Simulation summary

1. Cu$_3$VSeS$_3$ (R3m, No. 160): r2SCAN theoretical density 4.330 g/cm3, ⟨d$_{NN}$⟩ 2.248 Å, lattice parameter a 7.750 Å, c-axis length 9.219 Å, mean interatomic distance between selenium and its 4 nearest neighbouring atoms 2.400 Å, mean interatomic distance between sulfur and its 4 nearest neighbouring atoms 2.263 Å
2. PtSiS$_3$ (C2/m, No. 12): r2SCAN+rVV10 theoretical density 5.087 g/cm3, ⟨d$_{NN}$⟩ 2.182 Å, lattice parameter a 14.08 Å, unit cell dimension b 3.434 Å, c-axis length 9.147 Å, cell angle beta (conventional cell) 109.5 °
3. Al$_2$SnI$_4$Br$_2$ (P1, No. 1): HSE06+D3 theoretical density 3.791 g/cm3, ⟨d$_{NN}$⟩ 2.539 Å, lattice parameter a 7.211 Å, unit cell dimension b 7.222 Å, c-axis length 8.909 Å, mean nearest-neighbor distance d$_{NN}$(I) 2.620 Å
4. TiMnTe$_8$ (P422, No. 89): PBEsol theoretical density 6.748 g/cm3, lattice parameter a 6.353 Å, mean interatomic distance between titanium and its 8 nearest neighbouring atoms 2.838 Å
5. ordered GaTe$_{0.5}$S$_{2.5}$ (P1, No. 1): r2SCAN (remark: doubtful: two programs disagree under PBEsol) theoretical density 3.365 g/cm3, ⟨d$_{NN}$⟩ 2.281 Å, c-axis length 6.765 Å, mean interatomic distance between gallium and its 4 nearest neighbouring atoms 2.289 Å
6. Zr$_4$Pd$_3$PtGe$_4$ (Pm, No. 6): r2SCAN theoretical density 9.448 g/cm3, ⟨d$_{NN}$⟩ 2.622 Å, lattice parameter a 6.704 Å, unit cell dimension b 3.970 Å, c-axis length 7.724 Å, cell angle beta (conventional cell) 90.21 °
7. La$_2$Fe$_4$AsPN$_2$ (Amm2, No. 38): r2SCAN theoretical density 6.928 g/cm3, ⟨d$_{NN}$⟩ 2.196 Å, lattice parameter a 7.311 Å, unit cell dimension b 3.730 Å, c-axis length 11.16 Å, mean interatomic distance between phosphorus and its 6 nearest neighbouring atoms 2.400 Å
8. IrNi$_2$RuCu$_2$ (C2/m, No. 12): PBEsol theoretical density 12.48 g/cm3, ⟨d$_{NN}$⟩ 2.524 Å, lattice parameter a 8.851 Å, unit cell dimension b 5.134 Å, c-axis length 6.298 Å, cell angle beta (conventional cell) 91.04 °
9. K$_2$Na$_2$CuPdS$_4$ (Cm, No. 8): r2SCAN theoretical density 3.160 g/cm3, ⟨d$_{NN}$⟩ 2.617 Å, lattice parameter a 11.18 Å, unit cell dimension b 3.554 Å, c-axis length 11.17 Å, cell angle beta (conventional cell) 90.85 °
10. Pb$_8$Sn$_2$S$_8$TeSe (Amm2, No. 38): HSE06 theoretical density 6.986 g/cm3, ⟨d$_{NN}$⟩ 2.816 Å, lattice parameter a 6.000 Å, unit cell dimension b 6.001 Å, c-axis length 31.14 Å, mean interatomic distance between selenium and its 6 nearest neighbouring atoms 3.127 Å
11. Hf2TiS3Se3 (R3): HSE06+D3 theoretical density 5.927 g/cm3, ⟨d$_{NN}$⟩ 2.497 Å, lattice parameter a 6.243 Å, c-axis length 18.37 Å, mean interatomic distance between hafnium and its 6 nearest neighbouring atoms 2.584 Å
12. Ir$_2$As$_2$TeSe (P2$_1$, No. 4): HSE06 theoretical density 11.06 g/cm3, ⟨d$_{NN}$⟩ 2.479 Å, lattice parameter a 6.059 Å, unit cell dimension b 6.061 Å, c-axis length 6.061 Å, cell angle beta (conventional cell) 90.88 °
13. L12 YbPd$_3$: r2SCAN theoretical density 12.06 g/cm3
14. Ti10TaNb (C2/m): r2SCAN theoretical density 5.967 g/cm3, ⟨d$_{NN}$⟩ 2.878 Å, lattice parameter a 8.168 Å, unit cell dimension b 8.188 Å, c-axis length 6.586 Å, cell angle beta (conventional cell) 108.0 °
15. K$_2$NaAu$_3$C$_6$ (C2/m, No. 12): PBEsol theoretical density 4.916 g/cm3, ⟨d$_{NN}$⟩ 1.832 Å, lattice parameter a 11.74 Å, unit cell dimension b 5.819 Å, c-axis length 7.771 Å, cell angle beta (conventional cell) 103.5 °
16. LaYSc$_2$O$_8$ (Cm, No. 8): r2SCAN theoretical density 4.971 g/cm3, ⟨d$_{NN}$⟩ 1.936 Å, lattice parameter a 13.15 Å, unit cell dimension b 3.696 Å, c-axis length 6.666 Å, cell angle beta (conventional cell) 113.2 °
17. CrRh$_3$Pt$_2$ (Cm, No. 8): PBEsol theoretical density 15.21 g/cm3, ⟨d$_{NN}$⟩ 2.582 Å, lattice parameter a 10.01 Å, unit cell dimension b 2.687 Å, c-axis length 6.307 Å, cell angle beta (conventional cell) 104.9 °
18. MnFe$_7$Pd$_6$Ni$_2$ (C2, No. 5): PBEsol theoretical density 9.809 g/cm3, ⟨d$_{NN}$⟩ 2.587 Å, lattice parameter a 5.254 Å, unit cell dimension b 14.74 Å, c-axis length 5.254 Å, cell angle beta (conventional cell) 90.11 °
19. Hf$_2$Zr$_4$Pt$_3$AuNi$_2$Al$_6$ (Cm, No. 8): r2SCAN theoretical density 9.595 g/cm3, ⟨d$_{NN}$⟩ 2.627 Å, lattice parameter a 14.00 Å, unit cell dimension b 7.249 Å, c-axis length 7.029 Å, cell angle beta (conventional cell) 120.1 °
20. Cu$_{10}$Zn$_8$InSn (I4/mmm, No. 139): r2SCAN theoretical density 8.631 g/cm3, ⟨d$_{NN}$⟩ 2.558 Å, mean interatomic distance between indium and its 14 nearest neighbouring atoms 2.930 Å, mean interatomic distance between tin and its 14 nearest neighbouring atoms 2.933 Å
21. AlIn$_5$Ga$_2$Te$_2$Se$_6$ (Pm, No. 6): rev-vdW-DF2 theoretical density 5.191 g/cm3, ⟨d$_{NN}$⟩ 2.627 Å, lattice parameter a 6.977 Å, unit cell dimension b 4.022 Å, c-axis length 16.92 Å, cell angle beta (conventional cell) 97.94 °
22. Cs$_4$Pb$_4$I$_7$Cl$_5$ (Pm, No. 6): r2SCAN theoretical density 4.753 g/cm3, ⟨d$_{NN}$⟩ 3.144 Å, lattice parameter a 10.68 Å, unit cell dimension b 4.665 Å, c-axis length 17.01 Å, cell angle beta (conventional cell) 90.25 °
23. Pb$_5$STe$_3$Se (Imm2, No. 44): HSE06 theoretical density 7.964 g/cm3, ⟨d$_{NN}$⟩ 3.111 Å, lattice parameter a 4.469 Å, unit cell dimension b 6.363 Å, c-axis length 22.44 Å, mean interatomic distance between selenium and its 6 nearest neighbouring atoms 3.142 Å
24. In4Al2AsSb5 (C2): HSE06 theoretical density 5.219 g/cm3, ⟨d$_{NN}$⟩ 2.663 Å, lattice parameter a 14.11 Å, unit cell dimension b 6.333 Å, c-axis length 8.983 Å, cell angle beta (conventional cell) 108.3 °
25. UPtIn (P$\bar{6}$2m, No. 189): PBEsol theoretical density 14.49 g/cm3, ⟨d$_{NN}$⟩ 2.836 Å, lattice parameter a 7.257 Å, c-axis length 4.130 Å, mean interatomic distance between platinum and its 9 nearest neighbouring atoms 2.898 Å; vs experimental value: a = 7.413 Å (Fe2P type)
26. Y$_2$Ni$_8$SiGe (Immm, No. 71): r2SCAN theoretical density 7.652 g/cm3, ⟨d$_{NN}$⟩ 2.435 Å, lattice parameter a 5.019 Å, unit cell dimension b 7.889 Å, c-axis length 8.200 Å, mean interatomic distance between silicon and its 8 nearest neighbouring atoms 2.365 Å
27. AgHg$_2$GaSe$_3$S (Cm, No. 8): r2SCAN theoretical density 6.695 g/cm3, ⟨d$_{NN}$⟩ 2.448 Å, lattice parameter a 8.527 Å, unit cell dimension b 8.525 Å, c-axis length 7.145 Å, cell angle beta (conventional cell) 125.9 °
28. HgSb$_2$S$_2$Cl$_2$ (C2/m, No. 12): PBEsol theoretical density 5.211 g/cm3, ⟨d$_{NN}$⟩ 2.702 Å, lattice parameter a 13.91 Å, unit cell dimension b 3.837 Å, c-axis length 7.310 Å, cell angle beta (conventional cell) 108.9 °
29. ordered Mn$_3$Si$_{0.25}$Ge$_{0.75}$ (Pm$\bar{3}$m, No. 221): r2SCAN (remark: doubtful: the cells may be in different spin or electronic states, so their differences needn't come from the stated change) theoretical density 7.392 g/cm3, ⟨d$_{NN}$⟩ 2.533 Å, lattice parameter a 5.880 Å, mean interatomic distance between germanium and its 8 nearest neighbouring atoms 2.556 Å, mean interatomic distance between silicon and its 8 nearest neighbouring atoms 2.519 Å
30. Au4Mg2SiGeS6Se2 (Cm): HSE06 theoretical density 5.857 g/cm3, ⟨d$_{NN}$⟩ 2.279 Å, lattice parameter a 11.58 Å, unit cell dimension b 7.886 Å, c-axis length 7.992 Å, cell angle beta (conventional cell) 90.65 °
31. BaCaSr$_2$Cd$_4$ (Pm, No. 6): r2SCAN theoretical density 4.345 g/cm3, ⟨d$_{NN}$⟩ 3.148 Å, mean interatomic distance between barium and its 7 nearest neighbouring atoms 3.665 Å, mean interatomic distance between calcium and its 7 nearest neighbouring atoms 3.426 Å
32. ZrTa$_2$MoSiGe (C2, No. 5): r2SCAN theoretical density 10.74 g/cm3, ⟨d$_{NN}$⟩ 2.639 Å, mean interatomic distance between silicon and its 10 nearest neighbouring atoms 2.654 Å, mean interatomic distance between germanium and its 10 nearest neighbouring atoms 2.654 Å